Task: estimate the r²SCAN0 result for tetragonal BaNd2ZnO5 (I4/mcm) (remark: 4f levels left out).
Answer: calculated band gap Eg 5.60 eV

Task: estimate the r²SCANh result for griceite (lithium fluoride).
Answer: bulk modulus B0 79 GPa
In experiments on LiF (Fm-3m), the bulk modulus is 66.51 GPa (298 K, isothermal).

Q: What does r²SCAN+D4 give for rock-salt LiBr (Fm-3m)?
A: The a-axis length is 5.454 angstrom.
Measurements on it find a = 5.5 Å (rock-salt, powder X-ray diffraction).

Q: What does DFT-r2SCAN give for chalcopyrite copper gallium diselenide?
A: The elastic stiffness constant C33 is 96.8 GPa, the elastic stiffness constant C44 is 44.1 GPa and the elastic stiffness constant C66 is 44.5 GPa.